CH3N(C)CHCHO adsorbed on the Co (0001) facet | rev-vdW-DF2 | nearest-neighbour C_ads–Co_surf distance 1.85 Å | nearest-neighbour O_ads–Co_surf distance 1.95 Å | r_max(C–N), adsorbate-internal bonds 1.47 Å | length of the C–C bond in the adsorbed state 1.36 Å | C–O bond length in the adsorbate 1.35 Å